DFT results

- potassium metaphosphate (space group P2₁/c, No. 14), gap: G0W0: the Bethe-Salpeter equation (on r²SCAN's bands, from G0W0's gap) computed energy of the lowest optically active exciton (with Eg from G0W0) 7.94 eV
- CsCl·3H₂O (space group P6̄, No. 174), gap: G0W0: the Bethe-Salpeter equation (on r²SCAN's bands, from G0W0's gap) computed energy of the lowest optically active exciton (with Eg from G0W0) 7.21 eV
- rock-salt barium oxide (space group Fm3̄m, No. 225), gap: G0W0: the Bethe-Salpeter equation (on r²SCAN's bands, from G0W0's gap) computed energy of the lowest optically active exciton (with Eg from G0W0) 3.67 eV
- GaAsO4 (space group C2221): the Bethe-Salpeter equation (on r²SCAN's bands, from G0W0's gap) computed energy of the lowest optically active exciton (with Eg from G0W0) 6.40 eV
- Cs₂P₂S₆ (space group Immm, No. 71), gap: G0W0: the Bethe-Salpeter equation (on r²SCAN's bands, from G0W0's gap) computed energy of the lowest optically active exciton (with Eg from G0W0) 3.69 eV
- Al₂K₂Sb₂O₇ (space group P3̄m1, No. 164), gap: G0W0: the Bethe-Salpeter equation (on r²SCAN's bands, from G0W0's gap) computed energy of the lowest optically active exciton (with Eg from G0W0) 4.89 eV
- γ-potassium nitrate, gap: G0W0: the Bethe-Salpeter equation (on r²SCAN's bands, from G0W0's gap) computed energy of the lowest optically active exciton (with Eg from G0W0) 6.68 eV
- Ba3SrNb2O9 (space group P63/mmc): the Bethe-Salpeter equation (on r²SCAN's bands, from G0W0's gap) computed energy of the lowest optically active exciton (with Eg from G0W0) 4.68 eV
- RbTaB6O12 (space group R-3), gap: G0W0: the Bethe-Salpeter equation (on r²SCAN's bands, from G0W0's gap) computed energy of the lowest optically active exciton (with Eg from G0W0) 5.86 eV
- sodium trithiophosphate (space group Cmc2₁, No. 36), gap: G0W0: the Bethe-Salpeter equation (on r²SCAN's bands, from G0W0's gap) computed energy of the lowest optically active exciton (with Eg from G0W0) 4.43 eV
- vacancy-ordered double perovskite cesium zirconium bromide: the Bethe-Salpeter equation (on r²SCAN's bands, from G0W0's gap) computed energy of the lowest optically active exciton (with Eg from G0W0) 4.09 eV
- AlInSiO₄ (space group P6₃, No. 173), gap: G0W0: the Bethe-Salpeter equation (on r²SCAN's bands, from G0W0's gap) computed energy of the lowest optically active exciton (with Eg from G0W0) 5.07 eV
- LiN3 (space group C2/m), gap: G0W0: the Bethe-Salpeter equation (on r²SCAN's bands, from G0W0's gap) computed energy of the lowest optically active exciton (with Eg from G0W0) 6.93 eV
- Na₃PO₃S (space group R3c, No. 161), gap: G0W0: the Bethe-Salpeter equation (on r²SCAN's bands, from G0W0's gap) computed energy of the lowest optically active exciton (with Eg from G0W0) 6.53 eV
- CsAsF6 (space group R-3), gap: G0W0: the Bethe-Salpeter equation (on r²SCAN's bands, from G0W0's gap) computed energy of the lowest optically active exciton (with Eg from G0W0) 8.81 eV
- CaGeO3 wollastonite (space group P-1), gap: G0W0: the Bethe-Salpeter equation (on r²SCAN's bands, from G0W0's gap) computed energy of the lowest optically active exciton (with Eg from G0W0) 5.90 eV